DFT results

transition-state theory on optB88-vdW//r2SCAN+rVV10 gives tetrakis(dimethylamido)hafnium adsorbed on a full inhibitor layer of bis(dimethylamino)dimethylsilane (bound by SiMe2(NMe2)2 → SiC4H12N* + C2H6N*; 1.1 per nm²), less one molecule per cell, on TiN(100) (clean surface) (10 Pa gas pressure, 1.78 nm² cell) (remark: not checked against measurements; with estimated vibrations) a log10 of the fractional coverage of physisorbed or chemisorbed intact molecules in equilibrium with the gas at 250 °C, not counting reactions of 0.0. transition-state theory on r2SCAN+rVV10 gives butyltrihydroxysilane adsorbed on bare W(110) (1.13 nm² cell, gas at 10 Pa) (remark: the adsorbed molecule has a nearly broken bond) a log10 of the fractional coverage of physisorbed or chemisorbed intact molecules in equilibrium with the gas at 250 °C, not counting reactions of 0.0. transition-state theory on HSE06-D3(BJ)//r2SCAN+rVV10 gives bis(ethylcyclopentadienyl)ruthenium adsorbed on a full inhibitor layer of (3-aminopropyl)triethoxysilane (bound by APTES + H* → SiC7H18NO2* + C2H6O; 1.4 per nm²), less one molecule per cell, on a-SiO<sub>2</sub> (4.1 OH/nm²) (10 Pa gas pressure, 1.45 nm² cell) (remark: not checked against measurements; one patch of a glass that a learned potential made; the slab has a lower form; with estimated vibrations) a log10 of the fractional coverage of physisorbed or chemisorbed intact molecules in equilibrium with the gas at 250 °C, not counting reactions of -3.3. transition-state theory on rev-vdW-DF2//r2SCAN+rVV10 predicts that tetrakis(dimethylamido)zirconium adsorbed on clean Mo(110) surface (10 Pa gas pressure, 1.12 nm² cell) (remark: this method missed its lab check on desorption; crowded by its periodic images) has a log10 of the fractional coverage of physisorbed or chemisorbed intact molecules in equilibrium with the gas at 250 °C, not counting reactions of 0.0. transition-state theory on rev-vdW-DF2//r2SCAN+rVV10 predicts that trimethylgallium adsorbed on a full inhibitor layer of (dimethylamino)trimethylsilane (bound by SiMe3(NMe2) + H* → SiC3H9* + C2H7N; 2.7 per nm²), less one molecule per cell, on amorphous Al2O3 with 7.2 OH per nm² (1.11 nm² cell, gas at 10 Pa) (remark: not checked against measurements; one patch of a glass that a learned potential made; the slab has a lower form; with estimated vibrations) has a log10 of the fractional coverage of physisorbed or chemisorbed intact molecules in equilibrium with the gas at 250 °C, not counting reactions of -5.5. transition-state theory on r2SCAN+rVV10 gives (2,4-dimethylpentadienyl)(ethylcyclopentadienyl)ruthenium adsorbed on a full inhibitor layer of acetylacetone (enol) (bound by Hacac + NH2* → C5H7O2* + NH3; 3.4 per nm²) on amorphous Si3N4 with 4.3 NH2 and 4.3 NH per nm² (1.16 nm² cell, gas at 10 Pa) (remark: not checked against measurements; one patch of a glass that a learned potential made; the slab has a lower form; with estimated vibrations) a log10 of the fractional coverage of physisorbed or chemisorbed intact molecules in equilibrium with the gas at 250 °C, not counting reactions of -8.7. transition-state theory on r2SCAN+rVV10 gives tetrakis(dimethylamido)hafnium adsorbed on a full inhibitor layer of ethanol (bound by EtOH + OH* → C2H5O* + H2O; 4.7 per nm²) on amorphous Ta2O5 with 4.7 OH per nm² (1.27 nm² cell, gas at 10 Pa) (remark: not checked against measurements; one patch of a glass that a learned potential made; the slab has a lower form; with estimated vibrations) a log10 of the fractional coverage of physisorbed or chemisorbed intact molecules in equilibrium with the gas at 250 °C, not counting reactions of -8.6. transition-state theory on HSE06-D3(BJ)//r2SCAN+rVV10 gives MoCl5 adsorbed on bare amorphous HfO2 (1.19 nm² cell, gas at 10 Pa) (remark: not checked against measurements; one patch of a glass that a learned potential made) a log10 of the fractional coverage of physisorbed or chemisorbed intact molecules in equilibrium with the gas at 250 °C, not counting reactions of 0.0. transition-state theory on rev-vdW-DF2//r2SCAN+rVV10 gives (dimethylamino)trimethylsilane adsorbed on a-Si<sub>2</sub>N<sub>2</sub>O with mixed termination (1.7 NH<sub>2</sub> + 3.4 OH + 3.4 NH per nm²) (10 Pa gas pressure, 1.18 nm² cell) (remark: not checked against measurements; one patch of a glass that a learned potential made; the slab has a lower form) a log10 of the fractional coverage of physisorbed or chemisorbed intact molecules in equilibrium with the gas at 250 °C, not counting reactions of -7.8. transition-state theory on r2SCAN+rVV10 gives MoO2Cl2 adsorbed on a full inhibitor layer of 3-hexyne (bound by hexyne → C6H9* + ½ H2; 3.2 per nm²) on clean Ru(0001) surface (10 Pa gas pressure, 1.57 nm² cell) (remark: not checked against measurements; with estimated vibrations) a log10 of the fractional coverage of physisorbed or chemisorbed intact molecules in equilibrium with the gas at 400 °C, not counting reactions of -8.2. transition-state theory on HSE06-D3(BJ)//r2SCAN+rVV10 predicts that HfI4 adsorbed on amorphous TiO2 with 4.1 OH per nm² (1.46 nm² cell, gas at 10 Pa) (remark: not checked against measurements; one patch of a glass that a learned potential made) has a log10 of the fractional coverage of physisorbed or chemisorbed intact molecules in equilibrium with the gas at 250 °C, not counting reactions of 0.0. transition-state theory on rev-vdW-DF2//r2SCAN+rVV10 predicts that methoxo(methyl)bis(methylcyclopentadienyl)hafnium adsorbed on a full inhibitor layer of pyridine (bound by pyridine → C5H4N* + ½ H2; 4.7 per nm²) on clean Cu(111) surface (10 Pa gas pressure, 1.48 nm² cell) (remark: not checked against measurements; with estimated vibrations) has a log10 of the fractional coverage of physisorbed or chemisorbed intact molecules in equilibrium with the gas at 250 °C, not counting reactions of -9.9. transition-state theory on optB88-vdW//r2SCAN+rVV10 predicts that dicarbonyl(cyclopentadienyl)(ethyl)ruthenium adsorbed on Cu<sub>2</sub>O(100) with 5.6 bridging OH/nm² (model of native copper oxide) (10 Pa gas pressure, 1.43 nm² cell) (remark: not checked against measurements) has a log10 of the fractional coverage of physisorbed or chemisorbed intact molecules in equilibrium with the gas at 250 °C, not counting reactions of -6.4.